β-Si₃N₄(0001) surface with 6.0 NH₂ and 6.0 NH groups per nm², Hf atom (in C4H14HfN3; bonded to 3 N, and to 2 N of the surface) of the adsorbed product of the step N-Hf(NMe2)3* + NH3 → N-Hf(NH2)(NMe2)2* + HNMe2 (earlier: Hf(NMe2)4 binds at N-H and loses NMe2 as HNMe2), θ = 0.67 nm⁻² / r²SCAN+rVV10 (remark: the product may have lower forms) / shortest bond length Hf-N 2.05 Å / longest bond length Hf-N 2.11 Å / shortest bond length Hf-N (to the surface) 2.12 Å / longest bond length Hf-N (to the surface) 2.55 Å / height above the adsorbate-free surface's top heavy atom 1.5 Å
OH-terminated m-HfO₂(1̄11) (terminal OH: 2.3 nm⁻², bridging OH: 2.3 nm⁻²), Hf atom (in C9H24HfN3; bonded to 3 N, and to 2 O of the surface) of the adsorbed product of the step O-H* + Hf(NEtMe)4 → O-Hf(NEtMe)3* + HNEtMe, θ = 0.76 nm⁻² / r²SCAN+rVV10 (remark: the product may have lower forms) / shortest bond length Hf-N 2.06 Å / longest bond length Hf-N 2.21 Å / shortest bond length Hf-O (to the surface) 1.92 Å / longest bond length Hf-O (to the surface) 2.20 Å / height above the adsorbate-free surface's top heavy atom 0.9 Å
hydroxylated α-cristobalite SiO₂(101) (single silanols, 4.9 OH/nm²), Hf atom (in a molecule with no bond to the surface; bonded to 4 N) of intact adsorbed Hf(NEt2)4, θ = 0.61 nm⁻² / r²SCAN+rVV10 (remark: at best metastable, as a reacted form is lower) / shortest bond length Hf-N 2.05 Å / longest bond length Hf-N 2.07 Å / height above the adsorbate-free surface's top heavy atom 3.1 Å
bare α-Al2O3(0001), Hf atom (in C9H24HfN3; bonded to 3 N, and to 3 O of the surface) of the adsorbed product of the step Hf(NEtMe)4 → Hf(NEtMe)3* + NEtMe*, coverage 0.73 per nm² / r²SCAN+rVV10 (remark: the product may have lower forms) / shortest bond length Hf-N 2.00 Å / longest bond length Hf-N 2.29 Å / shortest bond length Hf-O (to the surface) 2.14 Å / longest bond length Hf-O (to the surface) 2.28 Å / height above the adsorbate-free surface's top heavy atom 1.6 Å